Calculations on Pd6VSe2S6 in R3 with r2SCAN yield a volumetric mass density of 6.17 g/cm^3, an energy above the convex hull of competing phases of 62 meV/atom and an E_coh of 3.98 eV per atom. Calculations on RbInGeCl6 in P21/c with r2SCAN yield a volumetric mass density of 2.97 g/cm^3, an energy above the convex hull of competing phases of 17 meV/atom and an E_coh of 3.09 eV per atom. Calculations on La2Cr2B3 in P-42m with r2SCAN yield a volumetric mass density of 5.28 g/cm^3, an energy above the convex hull of competing phases of 163 meV/atom, an E_coh of 4.96 eV per atom and a Fermi-level density of states of 0.32 per eV per atom. Calculations on BiMnO3 in P21/m with r²SCAN+U yield a volumetric mass density of 7.60 g/cm^3 and an energy above the convex hull of competing phases of 11 meV/atom. Measurements on BiMnO3 (perovskite) find a density of 8.43 g/cm³ (from unit-cell volume). Calculations on Zn2N in P-3m1 with r2SCAN yield a volumetric mass density of 6.37 g/cm^3, an energy above the convex hull of competing phases of 53 meV/atom, an E_coh of 2.55 eV per atom and a Fermi-level density of states of 0.06 per eV per atom. Calculations on Sr4NiO5 in R-3m with r²SCAN+U yield a volumetric mass density of 5.34 g/cm^3 and an energy above the convex hull of competing phases of 109 meV/atom. With r²SCAN+D4, we obtain for Sb4As2Te3 in R-3m a volumetric mass density of 6.24 g/cm^3 and a Fermi-level density of states of 0.078 per eV per atom. With r2SCAN, we obtain for BaMgO2 in P3121 a volumetric mass density of 4.74 g/cm^3, an energy above the convex hull of competing phases of 55 meV/atom and an E_coh of 5.17 eV per atom. Calculations on LiMo3Se3 in P-3 with r²SCAN+rVV10 yield a volumetric mass density of 6.25 g/cm^3, an energy above the convex hull of competing phases of 51 meV/atom and an E_coh of 4.64 eV per atom. Calculations on VMoF8 in C2/m with r²SCAN+U+rVV10 yield a volumetric mass density of 3.25 g/cm^3 and an energy above the convex hull of competing phases of 21 meV/atom. With r2SCAN, we obtain for Tl2Au4Se3 in Pmmn a volumetric mass density of 10.11 g/cm^3, an energy above the convex hull of competing phases of -11 meV/atom and an E_coh of 3.10 eV per atom. Calculations on InB in P-1 with r2SCAN yield a volumetric mass density of 5.78 g/cm^3, an E_coh of 4.26 eV per atom and a Fermi-level density of states of 0.21 per eV per atom. With r²SCAN+rVV10, we obtain for WZ InP a volumetric mass density of 4.75 g/cm^3 and an E_coh of 3.44 eV per atom. As measured, InP (cubic -43m, F-43m) has a density of 4787 kg/m³. As measured, InP (zincblende, F-43m) has a cohesive energy of 159 kcal/mol. Calculations on Co2MnO5(OH) in Cm with r²SCAN+rVV10 yield a volumetric mass density of 5.44 g/cm^3, an energy above the convex hull of competing phases of 22 meV/atom and an E_coh of 4.76 eV per atom. With r2SCAN, we obtain for LiTcO3 in R3c a volumetric mass density of 5.16 g/cm^3, an energy above the convex hull of competing phases of 49 meV/atom, an E_coh of 5.08 eV per atom and a Fermi-level density of states of 0.32 per eV per atom. With r2SCAN, we obtain for BeB9O13(OH)3 in P1 a volumetric mass density of 2.97 g/cm^3, an energy above the convex hull of competing phases of 35 meV/atom and an E_coh of 6.19 eV per atom. With r²SCAN+U, we obtain for Ga2GeO5 in Pnnm a volumetric mass density of 4.94 g/cm^3. When Ga2GeO5 (Pnnm) is measured, the density is 4.98 g/cm³. Calculations on Ba8Se5S2 in I4/mmm with SCAN yield a volumetric mass density of 4.55 g/cm^3 and a Fermi-level density of states of 0.36 per eV per atom. Calculations on InSbO3 in R-3 with r²SCAN+rVV10 yield a volumetric mass density of 5.68 g/cm^3, an energy above the convex hull of competing phases of 59 meV/atom and an E_coh of 4.42 eV per atom. With r2SCAN, we obtain for AlGe in Pmma a volumetric mass density of 4.24 g/cm^3, an energy above the convex hull of competing phases of 25 meV/atom, an E_coh of 3.71 eV per atom and a Fermi-level density of states of 0.21 per eV per atom. Calculations on TiGe2O6 in Pbcn with r²SCAN+U yield a volumetric mass density of 5.61 g/cm^3 and an energy above the convex hull of competing phases of 28 meV/atom. Calculations on ZrGaSi2 in Pmma with r2SCAN yield a volumetric mass density of 4.99 g/cm^3, an energy above the convex hull of competing phases of 68 meV/atom, an E_coh of 4.90 eV per atom and a Fermi-level density of states of 0.34 per eV per atom. With r2SCAN, we obtain for SrP2Se6 in P21 a volumetric mass density of 3.85 g/cm^3, an energy above the convex hull of competing phases of 56 meV/atom and an E_coh of 3.24 eV per atom. Calculations on CoP2 in P21/c with r2SCAN yield a volumetric mass density of 5.17 g/cm^3, an energy above the convex hull of competing phases of -10 meV/atom and an E_coh of 4.35 eV per atom. Experimentally, it has a density of 5.08 g/cm³ (monoclinic, 300 K). Calculations on TlFeO(CO3) in P2/c with r²SCAN+U yield a volumetric mass density of 5.84 g/cm^3 and an energy above the convex hull of competing phases of 83 meV/atom. Calculations on BaLa2Ga2As4 in P21/c with r2SCAN yield a volumetric mass density of 5.67 g/cm^3, an energy above the convex hull of competing phases of 74 meV/atom and an E_coh of 4.20 eV per atom. With r2SCAN, we obtain for SrCu2F6 in Pnma a volumetric mass density of 4.52 g/cm^3, an energy above the convex hull of competing phases of 23 meV/atom and an E_coh of 4.28 eV per atom. With r2SCAN, we obtain for CaNb2S6 in P1 a volumetric mass density of 3.52 g/cm^3, an energy above the convex hull of competing phases of 84 meV/atom, an E_coh of 4.92 eV per atom and a Fermi-level density of states of 0.10 per eV per atom. Calculations on Al2GeSb2 in P-42m with r²SCAN+rVV10 yield a volumetric mass density of 4.41 g/cm^3, an energy above the convex hull of competing phases of 28 meV/atom and an E_coh of 3.59 eV per atom. Calculations on Gd2TiO5 in Pnma with r2SCAN yield a volumetric mass density of 6.60 g/cm^3, an energy above the convex hull of competing phases of -33 meV/atom and an E_coh of 7.03 eV per atom. With r2SCAN, we obtain for BeIn2O4 in I4/mmm (non-spin-polarized) a volumetric mass density of 7.38 g/cm^3 and an E_coh of 4.57 eV per atom. With r2SCAN, we obtain for MnZn2 in I4/mmm a volumetric mass density of 7.23 g/cm^3, an energy above the convex hull of competing phases of 27 meV/atom, an E_coh of 2.13 eV per atom and a Fermi-level density of states of 0.36 per eV per atom.